DFT results

Crystal  Space group  Functional  a [Å]  c lattice constant [Å]  Mass density [g/cm^3]  Average nearest-neighbor distance ⟨dNN⟩ [Å]  Minimum first-shell coordination distance d_min of Ge [Å]  Longest center-to-vertex distance in the Ge coordination polyhedron [Å]
GeBi₃InTe₇  #156  rVV10  4.433  24.02  6.936  3.087  3.054  3.067